We ran MACE-MPA-0 (machine-learned potential) on a neutral V$_\text{N}$ center (site 4 of 5) in InGa$_4$N$_5$ in Cm, No. 8 (30-atom cell, chemical potentials of the pure elements) and found that its defect formation enthalpy ΔH$_f$ is 1.9 eV. When Pd3Au2SnAs2 in Cm is calculated with PBEsol, the mean atomic volume is 17 Å^3/atom. When InGaP$_2$ in Cm, No. 8 is calculated with HISS (remark: doubtful: the result may owe much to the strain of another method's geometry), the computed minimum direct band gap is 2.262 eV. Experimentally, Ga0.5In0.5P (alloy, F-43m) has a band gap of 1.98 eV. We ran PBEsol on Zr substituting for Hf in Hf4CuSi in P4/mcc (1 in 16) and found that its substitution energy is 0.0 eV.